Simulation summary

B2GP-PLYP-D3(BJ)//ωB97X-D3(BJ) run on gas-phase DEA reaction e⁻ + VS → V⁻ + S (remark: not checked against measurements) finished: E_th (thermochemical, 0 K) = 3.79 eV
PBE0-D3(BJ)//ωB97X-D3(BJ) run on SiF⁻ + SiH3O channel of dissociative attachment to SiF(OSiH3) in the gas phase (remark: not checked against measurements) finished: E_th (thermochemical, 0 K) = 4.51 eV
B2GP-PLYP-D3(BJ)//ωB97X-D3(BJ) run on electron-impact fragmentation of W(CO)4 gas into the anion W(CO)3⁻ and the cation CO⁺ (remark: not checked against measurements) finished: E_th (thermochemical, 0 K) = 14.16 eV
ωB97M-V//ωB97X-D3(BJ) run on Cl atom elimination from ZnCl(NH2) upon gas-phase electron capture to leave the Zn(NH2)⁻ anion (remark: not checked against measurements) finished: E_th (thermochemical, 0 K) = 3.41 eV
ωB97M-V//ωB97X-D3(BJ) run on gas-phase dissociative attachment (e + PH(CF3) → CF3⁻ + PH) (remark: not checked against measurements) finished: E_th (thermochemical, 0 K) = 1.11 eV
CCSD(T)//ωB97X-D3(BJ) run on gas-phase dissociative ionization e⁻ + SiH(NHtBu) → SiH⁺ + NHtBu + 2 e⁻ (remark: not checked against measurements) finished: E_th (thermochemical, 0 K) = 12.26 eV
B2GP-PLYP-D3(BJ)//ωB97X-D3(BJ) run on the gas-phase dissociative ionization e⁻ + GeF(OH)3 → GeF(OH)2 + OH⁺ + 2 e⁻ (remark: not checked against measurements) finished: E_th (thermochemical, 0 K) = 17.38 eV
PBE0-D3(BJ)//ωB97X-D3(BJ) run on gas-phase dissociative ionization e⁻ + RhCp(OH2) → Rh(OH2) + Cp⁺ + 2 e⁻ (remark: not checked against measurements; a ground state's spin is unsure) finished: E_th (thermochemical, 0 K) = 11.65 eV
B2GP-PLYP-D3(BJ)//ωB97X-D3(BJ) run on gas-phase dissociative electron attachment e⁻ + IrCp(N2) → IrCp⁻ + N2 (remark: not checked against measurements) finished: E_th (thermochemical, 0 K) = 0.50 eV
B2GP-PLYP-D3(BJ)//ωB97X-D3(BJ) run on gas-phase dissociative attachment (e + SnH2(NH2)2 → NH2⁻ + SnH2(NH2)) (remark: not checked against measurements) finished: E_th (thermochemical, 0 K) = 2.46 eV
CCSD(T)//ωB97X-D3(BJ) run on non-resonant production of the fragment ion pair Ru⁻ + NH3⁺ by electron impact on gaseous Ru(NH3) (remark: not checked against measurements; a ground state's spin is unsure; an atom's spin-orbit lowering may be too small) finished: E_th (thermochemical, 0 K) = 9.51 eV
PBE0-D3(BJ)//ωB97X-D3(BJ) run on gas-phase dissociative electron attachment e⁻ + BH3(PMe3) → BH2(PMe3) + H⁻ (remark: not checked against measurements) finished: E_th (thermochemical, 0 K) = 3.21 eV
PBE0-D3(BJ)//ωB97X-D3(BJ) run on gas-phase dissociative ionization e⁻ + GaMe2(NSi2H6) → GaMe2 + NSi2H6⁺ (rearranged) + 2 e⁻ (remark: not checked against measurements) finished: E_th (thermochemical, 0 K) = 10.02 eV
CCSD(T)//ωB97X-D3(BJ) run on polar dissociation of an isolated TaF3(NH2) molecule to TaF2(NH2)⁺ and F⁻ by electron impact (remark: not checked against measurements) finished: E_th (thermochemical, 0 K) = 9.52 eV
r²SCAN-D4//ωB97X-D3(BJ) run on gas-phase negative ion formation via e⁻ + SiF(OH)2 → Si(OH)2 + F⁻ (remark: not checked against measurements) finished: E_th (thermochemical, 0 K) = 1.53 eV
r²SCAN-D4//ωB97X-D3(BJ) run on the gas-phase dissociative ionization e⁻ + B(SiH3)3 → B(SiH3)2 + SiH3⁺ + 2 e⁻ (remark: not checked against measurements) finished: E_th (thermochemical, 0 K) = 11.59 eV
B2GP-PLYP-D3(BJ)//ωB97X-D3(BJ) run on gas-phase ion-pair formation e⁻ + GeCl2(NEtMe) → GeCl2⁻ + NEtMe⁺ (rearranged) + e⁻ (remark: not checked against measurements) finished: E_th (thermochemical, 0 K) = 5.05 eV
ωB97M-V//ωB97X-D3(BJ) run on polar dissociation of an isolated VOCl molecule to VO⁺ and Cl⁻ by electron impact (remark: not checked against measurements) finished: E_th (thermochemical, 0 K) = 8.14 eV
ωB97M-V//ωB97X-D3(BJ) run on gas-phase dissociative electron attachment e⁻ + IrCp(CO)(OH2) → IrCp(OH2)⁻ (as loosely held pieces) + CO (remark: not checked against measurements) finished: E_th (thermochemical, 0 K) = 2.05 eV
CCSD(T)//ωB97X-D3(BJ) run on gas-phase DI channel e⁻ + SnCl2(AsH3) → 2e⁻ + SnCl(AsH3)⁺ + Cl (remark: not checked against measurements) finished: E_th (thermochemical, 0 K) = 10.37 eV
CCSD(T)//ωB97X-D3(BJ) run on gas-phase dissociative ionization e⁻ + GaH(NMe2) → GaH⁺ + NMe2 + 2 e⁻ (remark: not checked against measurements) finished: E_th (thermochemical, 0 K) = 10.18 eV
ωB97M-V//ωB97X-D3(BJ) run on the gas-phase dissociative ionization e⁻ + Co(acac)3 → Co(acac)2⁺ + acac + 2 e⁻, acac: acetylacetonato (remark: not checked against measurements) finished: E_th (thermochemical, 0 K) = 9.57 eV
ωB97M-V//ωB97X-D3(BJ) run on gas-phase dissociative ionization e⁻ + n-C5H12 → nPr⁺ (rearranged) + C2H5 + 2 e⁻, parent molecule: pentane finished: E_th (thermochemical, 0 K) = 10.79 eV
CCSD(T)//ωB97X-D3(BJ) run on the gas-phase dissociative electron attachment e⁻ + TaO(OH)2 → Ta(OH)2⁻ + O (remark: not checked against measurements) finished: E_th (thermochemical, 0 K) = 7.34 eV